Calculated properties

hybrid DFT (HSE06) gives a C atom (bonded to 1 H at 1.11 Å and 3 Si at 1.86 to 1.90 Å; bonded to the added H; 1.1 Å into the 4H-SiC from the interface at the C face (000-1) of 4H-SiC) at interstitial H (charge 0; spin moment 1 μB; 2.1 Å into the 4H-SiC from the interface at the C face (000-1) of 4H-SiC) in a stack of nitrided SiO2 on the polar faces of 4H-SiC (remark: one small model of the interface) a ground-state intrinsic atomic orbital (IAO) charge on the carbon atom of -1.02 e.